ωB97M(2) with measured sublimation enthalpies run on overall reaction MoCl4(g) + 4 HI(g) → Mo(s) + 2 I2(g) + 4 HCl(g) (remark: the same calculation in ωB97M-V missed its lab check) finished: Δ_rH(298 K) = 0.02 eV
ωB97M(2) with measured sublimation enthalpies run on reaction Rh(acac)(CO)2(g) + 1/2 SiH4(g) → Rh(s) + 1/2 SiH3OC(CH3)(CHC(CH3)(O))(g) + 2 CHCOH(g) + 1/2 CO2(g), acac: acetylacetonate (remark: the same calculation in ωB97M-V missed its lab check) finished: Δ_rH(298 K) = 4.75 eV
ωB97M-V with measured sublimation enthalpies run on the reaction 1/6 AlH3(N(CH3)3)(g) + IrCl(CO)3(g) → Ir(s) + 1/6 AlCl3(g) + 1/6 N(CH3)3(g) + 3 CO(g) + 1/2 HCl(g) (remark: this method missed its lab check) finished: Δ_rH(298 K) = 0.55 eV
ωB97M(2) with measured sublimation enthalpies run on the reaction RuH2(PF3)4(g) + 2 O2(g) → Ru(s) + 4 POF3(g) + H2(g) (remark: the same calculation in ωB97M-V missed its lab check) finished: Δ_rH(298 K) = -9.26 eV